DFT results

Calculations on a Ge dangling bond (backed by two Si and one Ge) with N in place of the Ge near the interface of SiO2 on relaxed Si0.5Ge0.5(001) (0.9 Å into the Si0.5Ge0.5 from interface 1) with HISS (remark: one site in one model; shallow levels aren't counted) yield a stable charge across the gap of Si0.5Ge0.5 of 0.00 e.